Computed values

Vacancy-mediated K diffusion in Ni2 Si1 (Pnma) (on Ni's site, paired with a vacancy of Ni, axes b < a < c) was studied in r2SCAN (remark: not checked against measurements; an upper bound; activation energies built on it missed their lab check), where its diffusion barrier along [010] equals 1.96 eV, its upper-bound activation energy for migration in three dimensions equals 2.01 eV and its maximum saddle-point energy of the dopant-moving jumps, with the lowest dopant–vacancy pair as zero equals 1.89 eV.

the breaking of the Ge-Si bond in a cluster model of SiGe, GeH2(OH)-SiH3, on reaction with NH2O⁻ in the aqueous phase (3 further explicit waters, etchant at 1 mol/L, associative path) was studied in ωB97M-V/C-PCM//B3LYP-D4 (remark: this method missed its lab check; the change with temperature is unreliable; ωB97M-V's barriers for Ge and SiGe are far above those from measured etch rates), where its log10 k (Eyring, per bond, k in s⁻¹, 80 °C, 1 M etchant) equals 0.8.

Within LAK on r2SCAN geometries, Ce-doped Zn2SnO4 (P4122), 12.5% Ce_Zn, 3.1×10²¹ cm⁻³ (periodic array of neutral dopants, site beside 4 O, at the undoped r2SCAN lattice, no spin-orbit coupling) (remark: not checked against measurements) is found to have a Ce share of the CB edge of 2.8 % and an exchange splitting of the conduction band minimum (minority minus majority spin) of 0.023 eV.

Within PBEsol ΔSCF on HSE06 geometries, an Al atom (bonded to 1 H at 1.61 Å and 3 O at 1.71 to 1.80 Å; bonded to the added H; 4.3 Å into the amorphous Al2O3 from the interface at the Ga face (0001) of GaN) at interstitial H (charge -1; 3.3 Å into the amorphous Al2O3 from the interface at the Ga face (0001) of GaN) in a stack of Al2O3 on (0001)-oriented GaN (remark: atoms' shifts narrowly missed their lab check; one small model of the interface; the glass has partly ordered; includes a wider rearrangement of the stack; the frozen core made Al's shifts 12% off in test molecules) is found to have an Al 2p chemical shift from the average binding energy in the bulk-like region of the amorphous Al2O3 in the absence of the defect of -0.16 eV, an Al 2p ΔBE (initial-state part, ref. mean BE inside a-Al2O3 without the defect) of -0.04 eV and a total minus initial-state Al 2p BE shift, both measured from the mean line inside the amorphous Al2O3 with the defect absent of -0.12 eV.